Computed values

Formula & Symmetry & Functional & Result \\
\hline
In$_{4}$N$_{2}$PAs & I$\bar{4}$, #82 & HSE & calculated E$_{g}$^dir 0.318 eV \\
MoRh & Cmmm, #65 & TM & heat of formation -0.18 eV/atom \\
Cd$_{3}$Sn$_{3}$S$_{4}$Se$_{2}$ & P3m1, #156 & PET-OMat-S (machine-learned potential) & single-crystal elastic constant C44 21.43 GPa; Voigt-Reuss-Hill Poisson ratio ν$_{VRH}$ 0.340; v$_{L}$ (polycrystal) 3.825 km s⁻¹; transverse sound velocity v$_{t}$ of the polycrystalline aggregate 1.885 km s⁻¹; θ$_{D}$ from elastic constants 219.0 K \\
CsAgPo & P4/nmm, #129 & LDA & volume per atom 35.4 Å^3/atom \\